crystal	space group	system	functional	specific surface energy [J m-2]
Ti3Pd4In2	P-3m1	(10-10) surface, 7.7 Å film	MACE-MPA-0 (machine-learned potential)	1.40